Computed values

* O* on Ru(0001): RPBE//rev-vdW-DF2 (remark: the same calculation in rev-vdW-DF2 missed its lab check) formation energy w.r.t. H<sub>2</sub>O(g) + H<sub>2</sub>(g) -0.18 eV
* SiCl<sub>3</sub> adsorbed on NiSi(111) exposing both Ni and Si atoms: r²SCAN+rVV10//rev-vdW-DF2 (remark: the same calculation in rev-vdW-DF2 missed its lab check) formation energy relative to HCl(g), SiH<sub>4</sub>(g) and H<sub>2</sub>(g) -3.72 eV
* adsorbed ScCl on Sc–Si-terminated ScSi(010) (lattice constants ordered c < a < b): optB88-vdW//rev-vdW-DF2 (remark: the same calculation in rev-vdW-DF2 missed its lab check; the program warned about an electronic state) reaction energy of formation from solid scandium, gaseous HCl and gaseous H<sub>2</sub> -1.89 eV
* interstitial H near the interface of monoclinic HfO2(001) on amorphous SiO2, 3.4 Å into the amorphous SiO2 from interface 2, bonded to 1 O at charge +1, bonded to 1 Si at charge -1, Fermi level at the VBM of monoclinic HfO2, against H2 molecules: HISS (remark: one site in one model; its depth differs with its charge; not checked against measurements) defect formation energy in charge state +1 -3.73 eV